{"formula": "Pd8SbSe2", "sg": "C2/m, No. 12", "xc": "LDA", "remark": "doubtful: it includes the strain energy of another functional's geometry", "ΔH_f [eV per atom]": -0.2}
{"formula": "Sn7Cu4Ni2Sb", "sg": "Pm, No. 6", "xc": "SOGGA11", "remark": "doubtful: it includes the strain energy of another functional's geometry", "ΔH_f [eV per atom]": -0.2}
{"formula": "LaHBr2", "sg": "P63/mmc, No. 194", "xc": "vdW-DF2", "ΔH_f [eV per atom]": -1.9}
{"formula": "Pb4CdSe2Te3", "sg": "Cm", "xc": "PET-OMat-S (machine-learned potential)", "ΔH_f [eV per atom]": -0.4}
{"formula": "GaTi3Zr3Sb2", "sg": "P-62m, No. 189", "xc": "GGA-PBEsol", "ΔH_f [eV per atom]": -0.7}
{"formula": "TaHf3Se8", "sg": "P2/m, No. 10", "xc": "r2SCAN+D3(BJ)", "ΔH_f [eV per atom]": -1.4}
{"formula": "SrNaAs", "sg": "F-43m, No. 216", "xc": "MACE-MPA-0 (machine-learned potential)", "ΔH_f [eV per atom]": -0.8}
{"formula": "Al2Mn3B2", "sg": "Cmmm, No. 65", "xc": "r²SCAN", "remark": "doubtful", "ΔH_f [eV per atom]": -0.3}
{"formula": "Hf3Ir3GaGe2", "sg": "P-62m", "xc": "r²SCAN", "ΔH_f [eV per atom]": -0.9}
{"formula": "V2NaScO7", "sg": "C2, No. 5", "xc": "r²SCAN", "ΔH_f [eV per atom]": -2.9}
{"formula": "NbTaScYO8", "sg": "P2, No. 3", "xc": "MACE-MPA-0 (machine-learned potential)", "ΔH_f [eV per atom]": -3.3}
{"formula": "Cd3Pb4SeTe6", "sg": "C2/m, No. 12", "xc": "HSE", "remark": "doubtful: it includes the strain energy of another functional's geometry", "ΔH_f [eV per atom]": -0.4}
{"formula": "RuIr3O8", "sg": "Immm, No. 71", "xc": "r²SCAN", "ΔH_f [eV per atom]": -1.0}
{"formula": "CsYCdBr6", "sg": "P312", "xc": "HSE", "ΔH_f [eV per atom]": -1.8}
{"formula": "Cu8Ir", "sg": "I4/mmm, No. 139", "xc": "r²SCAN", "ΔH_f [eV per atom]": 0.0}
{"formula": "AlAg6", "sg": "R-3, No. 148", "xc": "LDA", "remark": "doubtful: it includes the strain energy of another functional's geometry", "ΔH_f [eV per atom]": 0.0}
{"formula": "TiNaCs2F6", "sg": "Fm-3m, No. 225", "xc": "GGA-PBEsol", "ΔH_f [eV per atom]": -3.1}
{"formula": "Ga2AlP2Sb", "sg": "Imm2", "xc": "GGA-PBEsol", "ΔH_f [eV per atom]": -0.3}
{"formula": "HgMg2Te3", "sg": "Cc, No. 9", "xc": "r2SCAN-L", "remark": "doubtful: it includes the strain energy of another functional's geometry", "ΔH_f [eV per atom]": -0.7}
{"formula": "AuMn4C2As", "sg": "P-6m2, No. 187", "xc": "GGA-PBEsol", "ΔH_f [eV per atom]": -0.1}
{"formula": "NaO3 (sodium ozonide)", "sg": "Imm2, No. 44", "xc": "r²SCAN", "ΔH_f [eV per atom]": -0.6}
{"formula": "Sn3InAg", "sg": "C2/m, No. 12", "xc": "r2SCAN+SOC", "remark": "doubtful: it includes the strain energy of another functional's geometry", "ΔH_f [eV per atom]": 0.1}
{"formula": "FeV2", "sg": "P-3m1, No. 164", "xc": "PET-OMat-S (machine-learned potential)", "ΔH_f [eV per atom]": -0.2}
{"formula": "Mo9Ti2Hf", "sg": "Immm, No. 71", "xc": "N12", "ΔH_f [eV per atom]": -0.1}